Calculated properties

Task: estimate the HSE06 on r2SCAN geometries result for a Ga atom (neighbours O at 1.85, 1.86 and 1.90 Å; nearest metal Zn at 3.08 Å; 2.06 Å from the defect) with the most spin in its sphere at an O vacancy (charge +1; the missing O was bonded to 1 In, 1 Ga and 1 Zn; nearest metals Ga at 2.1 Å, In at 2.1 Å, Zn at 2.5 Å, Zn at 3.2 Å and Ga at 3.4 Å) in amorphous In-Ga-Zn oxide (In:Ga:Zn = 1:3:6) (remark: not checked against measurements; a learned potential made the glass; this method's Ga and In couplings were 30 to 70% too small in two measured radicals; the isotropic part lacks core polarization; this form is never the stable one in HSE06).
Answer: isotropic hyperfine parameter for ⁶⁹Ga 2557 MHz, ⁶⁹Ga principal hyperfine coupling (smallest in magnitude) 2488 MHz, principal value of A(⁶⁹Ga) with the second-largest magnitude 2490 MHz and principal ⁶⁹Ga hyperfine coupling constant of largest magnitude 2692 MHz

Task: estimate the HSE06 on r2SCAN geometries result for a Ga atom (neighbours O at 1.81, 1.81 and 1.88 Å; nearest metal Zn at 2.54 Å; 3.49 Å from the defect) at an O vacancy holding one H (charge 0; as H on metal; the missing O was bonded to 1 In and 2 Zn; nearest metals Zn at 1.9 Å, In at 2.4 Å, Zn at 2.9 Å, Ga at 3.1 Å and Ga at 3.4 Å) in low-density amorphous structure of InGaZnO4 at 5.24 grams per cubic centimetre (remark: not checked against measurements; a learned potential made the glass; the structure isn't a minimum in HSE06; this method's Ga and In couplings were 30 to 70% too small in two measured radicals; the isotropic part lacks core polarization; this form is never the stable one in HSE06).
Answer: isotropic hyperfine parameter for ⁶⁹Ga 911 MHz, ⁶⁹Ga principal hyperfine coupling (smallest in magnitude) 837 MHz, principal value of A(⁶⁹Ga) with the second-largest magnitude 839 MHz and principal ⁶⁹Ga hyperfine coupling constant of largest magnitude 1058 MHz

Q: What does LAK on r2SCAN geometries give for a Ga atom (neighbours O at 1.83, 1.91, 1.91, 1.92 and 2.15 Å; nearest metal Ga at 2.96 Å; 4.05 Å from the defect) at an O vacancy (charge +1; the missing O was bonded to 3 Ga; nearest metals Ga at 1.7 Å, Ga at 2.0 Å, Ga at 2.3 Å, Ga at 3.1 Å and Ga at 3.2 Å) in amorphous Ga2O3 (remark: not checked against measurements; a learned potential made the glass; the isotropic part lacks core polarization; this form is never the stable one in HSE06)?
A: The isotropic hyperfine parameter for ⁶⁹Ga is 35.7 MHz, the ⁶⁹Ga principal hyperfine coupling (smallest in magnitude) is 34.2 MHz, the principal value of A(⁶⁹Ga) with the second-largest magnitude is 34.3 MHz and the principal ⁶⁹Ga hyperfine coupling constant of largest magnitude is 38.5 MHz.

Q: What does LAK on r2SCAN geometries give for a Ga atom (neighbours O at 1.80, 1.83 and 1.84 Å; nearest metal Ga at 2.59 Å; 1.89 Å from the defect) at an O vacancy holding one H (charge 0; as H on metal; the missing O was bonded to 3 Ga; nearest metals Ga at 1.9 Å, Ga at 1.9 Å, Ga at 2.0 Å, Ga at 3.6 Å and Zn at 3.7 Å) in amorphous GaZnO_x (Ga/Zn = 5/1) (remark: not checked against measurements; a learned potential made the glass; the isotropic part lacks core polarization; this form is never the stable one in HSE06)?
A: The isotropic hyperfine parameter for ⁶⁹Ga is 1201 MHz, the ⁶⁹Ga principal hyperfine coupling (smallest in magnitude) is 1142 MHz, the principal value of A(⁶⁹Ga) with the second-largest magnitude is 1145 MHz and the principal ⁶⁹Ga hyperfine coupling constant of largest magnitude is 1318 MHz.